First-principles data

formula  functional  distance to the closest Ir atom at the energetically most favorable site [Å]  height h at the preferred adsorption site, above the top atom of the clean surface [Å]  Bader charge at the preferred adsorption site [e]  adatom local spin magnetic moment, magnitude, by Hirshfeld analysis at the energetically most favorable site [μB]  relative energy of the hcp site with respect to the fcc site [eV]
niobium adatom on iridium (111)  r²SCAN+rVV10  2.40  1.82  1.20  0.00  -0.275